Simulation summary

Q: What does r2SCAN+rVV10 give for an O atom (in C5H13AlO; bonded to C and Al, and to Si of the surface) of reacted AlMe2(OiPr) (inserted into a surface Si-O bond) on dried non-crystalline SiO₂ with strained, surface-exposed Si and free OH at an areal density of 1.4 nm⁻² (adsorbed at a surface density of 0.69 × 10¹⁴ per cm²) (remark: one small patch, and a learned potential made the glass; the surface is metastable, as it has a lower form; other products may be lower)?
A: The bond length d(O-C) is 1.49 angstrom, the bond length d(O-Al) is 1.97 angstrom, the adsorbate–surface O–Si bond length is 1.67 angstrom and the height relative to the topmost heavy atom of the surface before adsorption is 0.0 angstrom.

Task: estimate the r2SCAN+rVV10 result for an O atom (bonded to C, and to 2 Ru of the surface) of intact adsorbed MeCHO on bare Ru(0001) (coverage 0.99 per nm²) (remark: at best metastable, as a reacted form is lower).
Answer: bond length d(O-C) 1.35 angstrom, minimum O–Ru bond distance to the substrate 2.14 angstrom, O-Ru bond length to surface (max) 2.24 angstrom and height relative to the topmost heavy atom of the surface before adsorption 1.8 angstrom

Q: What does r2SCAN+rVV10 give for an O atom (in CO; bonded to C) of reacted CO (inserted into a surface Si-N bond) on amorphous Si₃N₄ (NH₂: 4.3 nm⁻², NH: 4.3 nm⁻²) (adsorbed at a surface density of 0.86 × 10¹⁴ per cm²) (remark: one small patch, and a learned potential made the glass; the surface is metastable, as it has a lower form; other products may be lower)?
A: The bond length d(O-C) is 1.23 angstrom and the height relative to the topmost heavy atom of the surface before adsorption is 0.4 angstrom.

Task: estimate the r2SCAN+rVV10 result for an O atom (in C4O4W; bonded to C and W) of the adsorbed product of the step W(CO)5* → W(CO)4* + CO* (earlier: W(CO)6 dissociates at its bond to CO) on clean (110) surface of molybdenum (adsorbed at a surface density of 0.89 × 10¹⁴ per cm²) (remark: the product may have lower forms).
Answer: bond length d(O-C) 1.31 angstrom, bond length d(O-W) 2.05 angstrom and height relative to the topmost heavy atom of the surface before adsorption 2.8 angstrom

Task: estimate the r2SCAN+rVV10 result for an O atom (bonded to C; one of 4 alike) of intact adsorbed Cr(CO)6 on unpassivated silicon (100) in the p(2×2) tilted-dimer structure (adsorbed at a surface density of 0.85 × 10¹⁴ per cm²).
Answer: bond length d(O-C) 1.14 angstrom and height relative to the topmost heavy atom of the surface before adsorption 4.1 angstrom

Q: What does r2SCAN+rVV10 give for an O atom (in C2F3O2; bonded to C; accepting an H bond from O) of reacted CF3COOH (split into C2F3O2 (on Al) and H (on O)) on bare α-Al2O3(0001) (coverage 0.73 per nm²) (remark: other products may be lower)?
A: The bond length d(O-C) is 1.22 angstrom, the accepted H-bond length (H···acceptor, O donor) is 1.66 angstrom and the height relative to the topmost heavy atom of the surface before adsorption is 2.3 angstrom.

Q: What does DFT (r2SCAN) give for an O interstitial defect paired with As at the Si position in 4H-CSi (4H, q = +1, C1 defect symmetry)?
A: The bond length r(O–C) in the defect centre is 1.381 angstrom and the total spin moment m_spin is 0 μB.

Q: What does r2SCAN+rVV10 give for an O atom (bonded to C and Hf, and to Hf of the surface; accepting an H bond from O; one of 3 alike) of intact adsorbed Hf(OMe)4 on HfO₂ (amorphous, 6.7 surface OH per nm²) (adsorbed at a surface density of 0.84 × 10¹⁴ per cm²) (remark: one small patch, and a learned potential made the glass)?
A: The bond length d(O-C) is 1.42 angstrom, the bond length d(O-Hf) is 2.22 angstrom, the adsorbate–surface O–Hf bond length is 2.19 angstrom, the accepted H-bond length (H···acceptor, O donor) is 2.00 angstrom and the height relative to the topmost heavy atom of the surface before adsorption is -1.1 angstrom.

Q: What does r2SCAN+rVV10 give for an O atom (bonded to C, and to Ru of the surface; one of 2 alike) of intact adsorbed Co(CO)3(NO) on clean RuAl(110) (adsorbed at a surface density of 1.00 × 10¹⁴ per cm²) (remark: at best metastable, as a reacted form is lower)?
A: The bond length d(O-C) is 1.23 angstrom, the adsorbate–surface O–Ru bond length is 2.23 angstrom and the height relative to the topmost heavy atom of the surface before adsorption is 2.2 angstrom.

Task: estimate the r2SCAN+rVV10 result for an O atom (bonded to C, and to Ga of the surface) of intact adsorbed CO2 on clean amorphous InGaZnO₄ surface (adsorbed at a surface density of 0.86 × 10¹⁴ per cm²) (remark: one small patch, and a learned potential made the glass; a bond of the surface opens).
Answer: bond length d(O-C) 1.31 angstrom, adsorbate–surface O–Ga bond length 1.85 angstrom and height relative to the topmost heavy atom of the surface before adsorption -0.2 angstrom